First-principles data

At the CCSD(T) with a fixed core hole on r²SCAN+rVV10 geometries level, an F atom (bonded to C; one of 4 alike) of gaseous tetrafluoroethylene (C2F4) (isolated molecule) shows a core-level F 1s binding-energy shift (relative to F bonded to H in gaseous HF) of 0.69 eV.
At the r2SCAN level, the C_Si-Hf_Si associate in β-Si3N4 (net spin 1 μB at charge +1 and 0 μB at charge 0, in a metastable form at charge 0) (remark: from an extrapolated curve; such barriers missed their lab check, and real ones can be far lower) shows a classical capture barrier from the configuration-coordinate curves (hole capture at charge 0) of 0.03 eV and a Marcus capture barrier (hole capture at charge 0) of 0.04 eV.
At the DD-PBE0 on HSE06 geometries level, the F_O-Ti_Zr associate in baddeleyite (ZrO2) (charge -1, spin 1, on the O site with 3 Zr at a mean 2.09 Å, about C1 symmetry, nucleus: Ti with 6 O at 2.14 to 2.29 Å and 1 F at 2.20 Å, part of the defect and with the most spin) (remark: not checked against measurements) shows a quadrupole coupling eQVzz/h of ⁴⁷Ti of 19.7 MHz.
At the r²SCAN+rVV10 level, a loss peak (mostly the O-H stretch of OH bonded to Si) in the infrared difference spectrum (after less before, reacting groups only, field normal to the surface, 20 cm-1 line width) of the step O-SiMe3* + AlMe2(OiPr) → O-AlMe(OiPr)* + SiMe4 (earlier: SiMe3(NMe2) binds at O-H and loses NMe2 as HNMe2) on (101) surface of α-cristobalite SiO2 with 4.9 Q³ silanols/nm² (1.6 nm² cell) (remark: such values missed their lab check in r2SCAN+rVV10; the product may have lower forms) shows a harmonic wavenumber of 3783 cm-1.
According to optB88-vdW//rev-vdW-DF2, the elementary step CH3CH2I* → CH2CH2I* + H* on Cl-covered Ru(0001) with 5.9 preadsorbed Cl atoms per nm² (1.02 nm² cell) (remark: the same calculation in rev-vdW-DF2 missed its lab check on clean surfaces' barriers; the barrier may be too high, as the path starts above the reactants' lowest state) has an activation barrier from the adsorbed reactant of 1.21 eV and a reverse activation barrier from the separately adsorbed products of 0.59 eV.
According to r²SCAN+rVV10, the etch step *TiF + HCl(g) → *TiF-Cl + H (on 1 O) (HCl splitting its H-Cl bond) on fluorinated anatase TiO2(001) (F_term = 4.7 nm⁻²) (1.28 nm² cell) (remark: not checked against measurements; a higher saddle may lie on the way; the saddle covers only a later part of the step; the saddle covers only part of the step) has a reverse barrier of 0.70 eV.
At the r2SCAN level, an O atom (bonded to 1 In and 2 Ga; 2.97 Å from the defect) at an O vacancy (charge +2; the missing O was bonded to 1 In and 2 Ga; nearest metals Ga at 2.1 Å, Ga at 2.4 Å, In at 2.5 Å, Ga at 3.6 Å and Ga at 3.6 Å) in amorphous oxide of In and Ga in the atomic ratio 1:5 (remark: not checked against measurements; a learned potential made the glass; includes a lasting rearrangement of the glass; without the cell's charged background, about 0.2 eV higher per unit of positive charge; with the core hole its sign may differ) shows an initial-state O 1s binding-energy shift (relative to its element's mean in the defect-free film) of 0.21 eV and an initial-state O 1s binding-energy shift (relative to the same atom without the defect) of 0.41 eV.
At the r2SCAN level, the S_C-V_C associate in 4H-SiC (4H polytype, charge 0, on the C site with 4 Si at 1.88 to 1.90 Å) (remark: such values missed their lab check) shows an initial-state C 1s binding-energy shift from the perfect crystal (one atom 3.0 Å from the defect's centre, the lower in value of 2 sorts there) of -0.19 eV, an initial-state C 1s binding-energy shift from the perfect crystal (one atom 3.0 Å from the defect's centre, the higher in value of 2 sorts there) of -0.13 eV, an initial-state C 1s binding-energy shift from the perfect crystal (one atom 3.1 Å from the defect's centre, the 3rd highest in value of 3 sorts there) of -0.13 eV, an initial-state C 1s binding-energy shift from the perfect crystal (one atom 3.1 Å from the defect's centre, the 2nd highest in value of 3 sorts there) of 0.08 eV, an initial-state C 1s binding-energy shift from the perfect crystal (mean over 4 atoms 3.1 Å from the defect's centre, the highest in value of 3 sorts there) of 0.26 eV and an initial-state C 1s binding-energy shift from the perfect crystal (mean over 2 atoms 3.2 Å from the defect's centre, the lower in value of 2 sorts there) of 0.26 eV.
According to RPBE ΔSCF on r²SCAN+rVV10 geometries, an O atom (in C12H10Co2O6; bonded to C, and to 2 Mo of the surface) of reacted dicobalt hexacarbonyl tert-butylacetylene (rearranged) on Mo(110)-(2×1) with 0.5 ML of O in threefold hollow sites (coverage 0.55 per nm²) (remark: not checked against measurements; other products may be lower) has a core-level O 1s binding-energy shift (relative to O bonded to C in gaseous CCTBA, after adding the adsorbate-free surface's work function) of -2.88 eV.
According to r²SCAN+rVV10, a Cl atom (in Cl2Hf; bonded to Hf, and to 2 Ti of the surface; one of 2 alike) of reacted HfCl4 (split into Cl2Hf (on Ti) and 2 × Cl (on Ti)) on bare Ti(0001) (coverage 0.84 per nm²) (remark: other products may be lower) has a bond length Cl-Hf of 2.51 Å, a bond length Cl-Ti (to the surface) of 2.62 Å and a height above the adsorbate-free surface's top heavy atom of 2.3 Å.
According to rev-vdW-DF2//r²SCAN+rVV10, the removal of one surface atom as WF(g) on tungsten (100) surface, bare before adsorption, with 1.3 × 10¹⁴ F atoms/cm² adsorbed (0.80 nm² cell) (remark: not checked against measurements; an upper bound; r2SCAN+rVV10's magnetism here may be an artefact) has a removal energy (at the easiest site found, with any ligands taken from the surface) of 9.01 eV.
At the r2SCAN level, the P_Ge-V_Ge associate in quartz-type GeO2 (charge -1, C1 symmetry, local vibrational mode: the highest of 6 found about its light atoms, mainly a stretch of O-P) (remark: its lab check passed, but had no case like this; further local modes may be missing) shows an isotope shift of the harmonic wavenumber (¹⁸O in place of ¹⁶O at an O 1.46 Å from the defect's P) of -40.5 cm-1.
At the r²SCAN+rVV10 level, the band of the torsion of CH3 bonded to C (mixed with the skeletal bend at Ga bonded to two C and two O; one mode per cell) at the reacting site after the step O-H* + GaEt3 → O-GaEt2* + C2H6 on hydroxylated monoclinic HfO2(-111), with 2.3 terminal OH and 2.3 bridging OH per nm² (1.3 nm² cell) (remark: not checked against measurements; the product may have lower forms) shows an infrared intensity (per cell, field normal to the surface) of 1.4 km/mol.
According to r²SCAN molecular dynamics, one impact of a neutral 25 eV Ar atom on Si0.5Ge0.5(100)-(2×1):Cl surface with one Cl bonded to each dimer atom (incident along the normal, aimed at a point 0.1 Å from the highest Si atom, on a line that passes 0.64 Å from Cl 1.9 Å above the top and 0.10 Å from Si at the top, slab at 0 K) (remark: not checked against measurements; one trajectory, not a mean) has a kinetic energy of the reflected Ar of 0.32 eV, a share of its energy that the reflected Ar keeps of 1.3 %, an exit angle of the reflected Ar (from the normal) of 15 degrees, a scattering angle of the reflected Ar (from its incident direction) of 165 degrees, a kinetic energy of the GeCl2 ejected from the front of 1.09 eV and an exit angle of the GeCl2 ejected from the front (from the normal) of 14 degrees.
According to LC-ωPBE-D3(BJ)/SMD//B3LYP-D4, the aqueous cleavage of the Si-Sb bond of SiF3-SbH2 (a cluster model of antimony-doped silicon) by F⁻ (3 further explicit waters, etchant at 1 mol/L, associative path) (remark: this method missed its lab check; rough, as its top isn't a saddle) has a Gibbs energy barrier at 25 °C (largest rise from the reactants or any minimum reached first) of 38.4 kJ/mol and a log10 of the Eyring rate per bond in s⁻¹ (25 °C, 1 mol/L of etchant) of 6.1.
At the binary-encounter-Bethe (BEB) theory on G0W0 levels//ωB97X-D3(BJ) level, gaseous Ru(CO)(PF3) (name: carbonyl(trifluorophosphine)ruthenium) (remark: not checked against measurements; a ground state's spin is unsure) shows a total electron-impact ionization cross section at 8 eV of 0.121 Å², a total electron-impact ionization cross section at 10 eV of 0.807 Å², a total electron-impact ionization cross section at 12 eV of 1.80 Å², a total electron-impact ionization cross section at 15 eV of 3.17 Å², a total electron-impact ionization cross section at 20 eV of 5.96 Å² and a total electron-impact ionization cross section at 30 eV of 10.5 Å².
At the r²SCAN+rVV10 level, the reaction Si-CH3 + CH3OH → Si-OCH3 + CH4 of one molecule with one Si-CH3 bond in methyl-terminated OSG (SiCOH) with Me/Si ≈ 0.33 (Si30C10O55H30 cell) (at one 1.84 Å bond picked as typical, with the attacked Si bonded to 3 O and 1 C, and the leaving C to 3 H and 1 Si at angles of 109°, 111° and 112° to the bond) (remark: the glass is a bond-switching model) shows a computed gap of the cell at Γ (before the molecule comes) of 6.16 eV, a computed gap of the cell at Γ (with the molecule beside it, before it reacts) of 5.03 eV, a computed gap of the cell at Γ (at the transition state) of 4.96 eV and a computed gap of the cell at Γ (in the product) of 5.84 eV.
According to ωB97M-V/SMD//B3LYP-D4, the intermediate in the aqueous cleavage of the Si-C bond of Si(OH)-CH2 at a corner of the cage Si4(CH2)6, whose other corners bear H (a cluster model of SiC) by water (3 further explicit waters, in pure water, dissociative path; at this point: with the bond broken and nothing in its place) has an intrinsic atomic orbital charge on the central Si of 1.58 e and an intrinsic atomic orbital charge on the leaving C of -0.87 e.
According to ωB97M-V/SMD//B3LYP-D4, Si–Si bond cleavage in the silicon cluster model SiH3-SiH3 by HF2⁻ in aqueous solution (2 further explicit waters, etchant at 1 mol/L, associative path) (remark: this method missed its lab check) has a gas-phase electronic part of the Gibbs energy barrier at 25 °C of 33.6 kJ/mol, a continuum solvation part of the Gibbs energy barrier at 25 °C of 18.5 kJ/mol, a zero-point part of the Gibbs energy barrier at 25 °C of -0.5 kJ/mol, a thermal enthalpy part of the Gibbs energy barrier at 25 °C of 1.6 kJ/mol and an entropic (-TΔS) part of the Gibbs energy barrier at 25 °C of 39.2 kJ/mol.
According to BEEF-vdW on rev-vdW-DF2 geometries, an ordered monolayer of the alkene C20H40 (Si-H* + R-CH=CH2 → Si-CH2CH2R*, R = octadecyl) on Si(110), with one H on each top Si atom (3.19 molecules per nm², 2 per cell) (remark: not checked against measurements) has a reaction energy per molecule (from the uncoated surface and the gas, negative if favourable) of -2.36 eV.
According to r2SCAN, an In atom (bonded to 5 O; to 6 O without the defect; 2.44 Å from the defect) at an O vacancy holding two H (charge 0; as two H on metals; the missing O was bonded to 3 In and 1 Zn; nearest metals In at 2.0 Å, In at 2.1 Å, In at 2.4 Å, Zn at 2.7 Å and In at 3.3 Å) in amorphous oxide of In and Zn in the atomic ratio 2:1 (remark: such values missed their lab check, which had only other elements; a learned potential made the glass) has a quadrupole coupling C_Q of ¹¹⁵In of 250 MHz and a field-gradient asymmetry η of 0.57.
According to HISS, •Si≡(Ge,O,Si) dangling bond near the interface of the HfO2/SiO2/Si0.5Ge0.5(001) stack with the Si0.5Ge0.5 strained to Si (0.7 Å into the Si0.5Ge0.5 from interface 1, the upper (001) face of Si0.5Ge0.5 against SiO2, total charge 0, reaction: Si• + HCl → Si-Cl + H) (remark: one path at one site in one model; the released atom ends up bonded, not free; not checked against measurements) has an energy of the initial state relative to the neutral dangling bond alone and HCl in the gas of 0.73 eV.
At the r²SCAN+rVV10 level, the reaction O-H* + SiH3(NiPr2) → O-SiH3* + HNiPr2 (first ligand exchange) on hydroxylated wurtzite ZnO (10-10) with terminal OH, bridging OH and H2O densities of 3.0, 3.0 and 3.0 nm⁻² respectively (1.34 nm² cell) (remark: the saddle covers only a later part of the step; the saddle may be that of another motion) shows a zero-point correction to the activation barrier (from an intermediate) of -0.09 eV and a zero-point correction to the transition-state energy (relative to the separated reactants) of 0.08 eV.
According to r2SCAN, a Si monovacancy near the SiO2/Si(001) interface (model 3) (2.1 Å into the Si from interface 1, at a site bonded to 4 Si, Fermi level at the VBM of Si, against Si) (remark: one site in one model; the defect moves or rebonds away from this site; includes a wider rearrangement of the stack; its rebonding leaves an atom further out short of a bond; not checked against measurements) has a formation energy (charge +2) of 2.05 eV, a formation energy (charge +1) of 1.83 eV, a formation energy (charge 0) of 2.01 eV and a formation energy (charge -1) of 2.45 eV.